| crystal | system | method | remark | result |
|---|---|---|---|---|
| amorphous InGaZnO4 with a low mass density of 4.75 g cm⁻³ | H atom (neighbours Ga at 1.53 Å (which has 3 O); nearest O at 2.75 and 2.85 Å) at an O vacancy holding one H (charge -1; as H on metal; the missing O was bonded to 1 In, 1 Ga and 1 Zn; nearest metals In at 2.0 Å, Zn at 2.0 Å, Ga at 2.0 Å, Ga at 3.0 Å and Zn at 3.7 Å) | HSE06 on r2SCAN geometries | such values missed their lab check, which had only other elements; a learned potential made the glass; it may ionize in a larger cell; metals trap two of the electrons, and in HSE06 such forms are almost never as stable as charge +1 | quadrupolar coupling C_Q(²H) 0.084 MHz; electric field gradient asymmetry parameter 0.06 |
| gas-phase reaction CH3NCHC(CH2)OH → CH2CCHNCH2 + H2O | - | r2SCAN-D4//PBE0-D3(BJ) | not checked against measurements | reaction enthalpy at 298 K 158.9 kJ/mol |